Calculated properties

Calculations on CO2 on an amorphous SiO2 film surface with [OH] = 4.1 nm⁻² (molecular adsorption, coverage 0.69 nm⁻²) with RPBE-D3//r²SCAN+rVV10 (remark: the same calculation in r2SCAN+rVV10 missed its lab check; one small patch, and a learned potential made the glass; the surface is metastable, as it has a lower form; at best metastable, as a reacted form is lower in r2SCAN+rVV10) yield an adsorption energy (negative if bound) of -0.34 eV.
With HSE06-D3//r²SCAN+rVV10, we obtain for acetic acid adsorbed on fluorinated α-Al2O3(0001), with 15.3 bridging F per nm² (molecular adsorption, coverage 0.73 nm⁻²) (remark: not checked against measurements) an adsorption energy (negative if bound) of -0.31 eV.
Calculations on CH3CCCCH on Mo(110) with RPBE//rev-vdW-DF2 (remark: the same calculation in rev-vdW-DF2 missed its lab check) yield an adsorption energy E_ads (negative = bound) of -4.19 eV and a ΔE_form (ref. CH4(g) and H2(g)) of 5.22 eV.
With r²SCAN+rVV10, we obtain for InMe3 adsorbed on Si(111), with one H on each top Si atom (molecular adsorption, coverage 0.87 nm⁻²) (remark: not checked against measurements) an adsorption energy (negative if bound) of -0.40 eV.
Calculations on SiHMe3 adsorbed on bare Ru(0001) (molecular adsorption, coverage 0.99 nm⁻²) with rev-vdW-DF2 (remark: the same calculation in r2SCAN+rVV10 missed its lab check; at best metastable, as a reacted form is lower in r2SCAN+rVV10) yield an adsorption energy (negative if bound) of -0.42 eV.
Calculations on SO2 on an amorphous HfO2 film surface with [OH] = 6.7 nm⁻² (molecular adsorption, coverage 0.84 nm⁻²) with RPBE-D3//r²SCAN+rVV10 (remark: not checked against measurements; distant slab atoms move, so it may depend on the cell's size; one small patch, and a learned potential made the glass) yield an adsorption energy (negative if bound) of -0.54 eV.